Within rev-vdW-DF2, an ordered monolayer of the phosphonic acid C4H11O3P (R-PO(OH)2 → RPO3* + H2, R = butyl) on bare Ru(0001) (4.54 molecules per nm², 2 per cell) (remark: this kind of calculation missed its lab check; such changes were mostly too negative) is found to have a ΔWF upon coating of -1.24 eV.

V_O + H near the interface of a-HfO2 on a-InGa3Zn2O8 (0.2 Å deep in a-HfO2, measured from interface 1) was studied in TASK (remark: one site in one model; shallow levels aren't counted; the passivant doesn't stay bonded at the defect; its depth differs with its charge), where its only stable charge state within the gap of amorphous InGa3Zn2O8 equals 3 e.

The Sn_Hf-V_O complex in baddeleyite-type HfO2 (O site, CN = 3 (Hf), d_avg = 2.08 Å, M = 0 μB (q = +2), 1 μB (q = +1), metastable at q = +2) was studied in r²SCAN (remark: one charge is never the lowest (negative U); such energies were too low in their lab check), where its classical (Franck-Condon) emission energy for radiative electron capture at charge +2 equals 0.87 eV and its Franck-Condon photoionization energy for electron release from charge +1 equals 3.61 eV.

the reaction Al(C2H5)(hfac)* → Al(C2H5)* + hfac* on Al-terminated θ-CuAl2(001) (hfac: hexafluoroacetylacetonate) was studied in optB88-vdW//rev-vdW-DF2 (remark: this method puts whole depositions too far uphill; the surface itself rearranges), where its ΔE_rxn (species adsorbed separately) equals 0.39 eV.

the gas-phase ligand exchange Cu(acac)2 + SiH2Cl2 → CuH(acac) + SiHCl2OC(CH3)(CHC(CH3)(O)) (acac: acetylacetonate) was studied in transition-state theory with Eckart tunneling on ωB97M-V//ωB97X-D3(BJ) (remark: not checked against measurements), where its log10 rate constant (cm3 molecule-1 s-1, 100 °C, high-P limit) equals -22.4, its log10 rate constant (cm3 molecule-1 s-1, 200 °C, high-P limit) equals -21.0, its log10 rate constant (cm3 molecule-1 s-1, 300 °C, high-P limit) equals -20.0 and its log10 rate constant (cm3 molecule-1 s-1, 400 °C, high-P limit) equals -19.4.

single-atom Sc on a suspended graphene monolayer with a 21.8° misorientation tilt grain boundary built from pentagons and heptagons (transition-state structure for through-plane migration across the sheet) was studied in r2SCAN+rVV10, where its perpendicular distance from the mid-plane of the sheet equals 0.12 Å, its atoms-in-molecules (AIM) charge on Sc equals 1.69 e, its μ_Sc (Hirshfeld) equals 0.00 Bohr magnetons, its total magnetization equals 0 Bohr magnetons, its d_min(Sc–C) equals 1.91 Å and its ΔE_def(sheet) equals 8.77 eV.

CH2C(CH)CH2* → CH2C(C)CH2* + H* on the N-terminated ε-TaN(10-11) surface was studied in optB88-vdW//rev-vdW-DF2 (remark: the same calculation in rev-vdW-DF2 missed its lab check), where its transition-state energy relative to the adsorbed reactant equals 0.80 eV.

Within B2GP-PLYP-D3(BJ)//ωB97X-D3(BJ), the gas-phase dissociative ionization e⁻ + GaH(NMe2) → GaH⁺ + NMe2 + 2 e⁻ (remark: not checked against measurements) is found to have a thermochemical threshold at 0 K of 10.09 eV.

Within LAK + Boltzmann transport with a constant mean free path, LaSn2 [Cmmm, No. 65] (relaxed using the r2SCAN functional, a the shortest axis and b the longest) (remark: the same calculation in r2SCAN missed its lab check) is found to have an ordinary Hall coefficient for B ∥ a and ω_cτ ≪ 1 at 295 K (R_H < 0 for electrons) of 8.24 ×10⁻¹⁰ m³/C, an ordinary low-field Hall coefficient R_H for B ∥ b at 295 K (negative for electrons) of -4.12 ×10⁻¹⁰ m³/C, a weak-field ordinary Hall constant at 295 K for a c-axis field (positive if hole-like) of 2.91 ×10⁻¹⁰ m³/C and a directional mean of the ordinary Hall coefficient for ω_cτ ≪ 1 at 295 K (R_H < 0 for electrons) of 2.34 ×10⁻¹⁰ m³/C.

a free-standing (101) film of 8 cation layers cut from polar orthorhombic (Pca21) Hf0.5Zr0.5O2 (polar axis c, Hf and Zr in alternate planes, at -1.5% biaxial strain, with 1 × (OH⁻ added on the positive face and H⁺ added on the negative face) per 36 Å² cell) was studied in r2SCAN+rVV10 (remark: not checked against measurements), where its ECoN in cation layer 1 (numbered from the positive face of the polarization) equals 5.2, its ECoN in cation layer 2 (numbered from the positive face of the polarization) equals 6.8, its ECoN in cation layer 3 (numbered from the positive face of the polarization) equals 6.8, its ECoN in cation layer 4 (numbered from the positive face of the polarization) equals 6.7, its ECoN in cation layer 5 (numbered from the positive face of the polarization) equals 6.8 and its ECoN in cation layer 6 (numbered from the positive face of the polarization) equals 6.8.

Within ωB97M-V//ωB97X-D3(BJ), loss of I⁻ from gaseous CI3⁻ to give CI2 (remark: not checked against measurements) is found to have an energy change on dissociation at 0 K of 1.32 eV.

gaseous Mo(NH3) (name: amminemolybdenum) was studied in CCSD(T)//ωB97X-D3(BJ) (remark: not checked against measurements; the ion is at best metastable), where its VDE (anion) equals 0.45 eV.

Within HSE06 ΔSCF on r2SCAN geometries, a metal with a share of the trapped electrons at interstitial H (charge -1; with two electrons trapped on metals) in amorphous In-Ga-Zn oxide (In:Ga:Zn = 1:3:6) (remark: not checked against measurements; a learned potential made the glass; some sites may ionize in a larger cell; some sites include a lasting rearrangement of the glass; most sites are probably less stable than at charge +1) is found to have an In 3d XPS BE shift variability between sites where the probed atom is In (1 SD, n = 11) of 0.33 eV and a Zn 2p XPS BE shift variability between sites where the probed atom is Zn (1 SD, n = 10) of 0.54 eV.

3C-SiC (F-43m) with Ge on 1.56% of the C sites (7.6×10²⁰ cm⁻³) (periodic array of neutral dopants, at the undoped r2SCAN lattice, no spin-orbit coupling) was studied in r²SCAN (remark: not checked against measurements), where its electron–dopant scattering potential (rms matrix element × cell volume) for states 1.44 Å⁻¹ apart and 0.00 eV from the band edge equals 60 eV Å³.

the gas-phase reaction SiCl3(CH2CH2CH3) + Si(OH)3(Si(OH)3) → Si(OH)3(SiCl2(CH2CH2CH3)) + SiCl(OH)3 (second reactant: a molecular model of an oxygen vacancy, which is an Si-Si bond; surface modeled: silica) was studied in ωB97M-V//ωB97X-D3(BJ) (remark: not checked against measurements; another of the model's groups binds in the highest saddle, which may lie too low), where its activation enthalpy ΔH‡ at 298 K for the singlet pathway from isolated reactants equals 205.1 kJ/mol.

Within DD-PBE0 on HSE06 geometries, As on Zr's site in monoclinic ZrO2 [P21/c] (charge 0, spin 1/2, about C1 symmetry, nucleus: Zr with 7 O at 2.04 to 2.27 Å, 3.68 Å from the atom with the most spin) (remark: this charge is never the stable one; the isotropic part lacks core polarization) is found to have a b(⁹¹Zr) (axial hf coupling, A∥ = a + 2b) of -1.74 MHz.

Within scalar-relativistic ωB97M-V, an isolated He⁰–Ag⁰ atom pair (lowest-lying state found, measured from the free-atom dissociation limit) (remark: not checked against measurements) is found to have an interatomic potential at 1.3 Å of 4.819 eV, an interatomic potential at 1.4 Å of 3.221 eV, an interatomic potential at 1.5 Å of 2.205 eV, an interatomic potential at 1.6 Å of 1.548 eV, an interatomic potential at 1.8 Å of 0.817 eV and an interatomic potential at 2 Å of 0.462 eV.

Trimethylaluminium adsorbed on a full inhibitor layer of acetic acid (bound by AcOH + OH* → C2H3O2* + H2O; 5.4 per nm²) on a-Al2O3 with an OH site density of 7.2 sites/nm² (1.11 nm² surface unit cell) was studied in transition-state theory on ωB97M-V//r2SCAN+rVV10 (remark: not checked against measurements; one patch of a glass that a learned potential made; the reference layer relaxed to a lower form; the slab has a lower form; with estimated vibrations), where its Arrhenius E_des for intact molecular desorption at 250 °C equals 1.32 eV, its lg(k_des/s⁻¹), molecular desorption, T = 150 °C equals 3.2, its lg(k_des/s⁻¹), molecular desorption, T = 250 °C equals 6.2 and its lg(k_des/s⁻¹), molecular desorption, T = 350 °C equals 8.3.

The band of the O-H stretch of weakly hydrogen-bonded OH bonded to Si (one mode per cell) at the reacting site before the step O-H* + Hf(NEtMe)4 → O-Hf(NEtMe)3* + HNEtMe on (101) surface of α-cristobalite SiO2 with 4.9 Q³ silanols/nm² (1.6 nm² supercell) was studied in PBEsol (remark: such values missed their lab check in r2SCAN+rVV10), where its harmonic vibrational frequency equals 3493 1/cm.

the reaction Zn(C2H5)(acac)* → Zn(acac)* + C2H5* on Cu(111) (acac: acetylacetonate) was studied in RPBE//rev-vdW-DF2 (remark: the reactant is unbound in this method, so this means little; the top lies below the separated reactants or products), where its transition-state energy relative to the adsorbed reactant equals -0.05 eV.

Within ωB97M-V//r2SCAN+rVV10, the reaction N-H* + GaMe3 → N-GaMe2* + CH4 (first ligand exchange) on β-Si3N4(0001) with 6.0 NH2 and 6.0 NH per nm² (1.50 nm² cell) (remark: not checked against measurements) is found to have an energy of adsorption before reaction, with negative values for bound states of -1.06 eV, an energy change on going from the separated reactants to the separated products of -0.92 eV, an energy of the adsorbed products relative to the separated reactants, before desorption of -1.08 eV and an energy of desorption of the gaseous product of 0.17 eV.

the process e⁻ + MoBr2(CO)2 → MoBr2(CO)⁻ + CO (DEA, gas phase) was studied in ωB97M-V//ωB97X-D3(BJ) (remark: not checked against measurements), where its thermochemical threshold at 0 K equals -0.93 eV.

Within r2SCAN+rVV10 on rescaled rev-vdW-DF2 geometries, Cl in place of one Si atom 4.5 Å below the Mo/Si-terminated tetragonal MoSi2(110) surface (remark: the same calculation in rev-vdW-DF2 missed its lab check on pure metals) is found to have a substitution energy of Cl for Si (Cl referenced to gas-phase HCl minus ½ H2, Si to solid Si) of 4.25 eV.

Within HSE06, Ge on Ca's site in CaF2 [Fm-3m] (with the pure elements as reservoirs) (remark: not checked against measurements) is found to have a defect formation energy at mid-gap of 6.65 eV, a favoured charge state with the Fermi energy at the middle of the band gap of 0.00 e, an E_form at the VBM (q = +2) of -1.69 eV, an E_form at the VBM (q = 0) of 6.65 eV, an E_form at the VBM (q = -1) of 14.66 eV and an E_form at the VBM (q = -2) of 22.89 eV.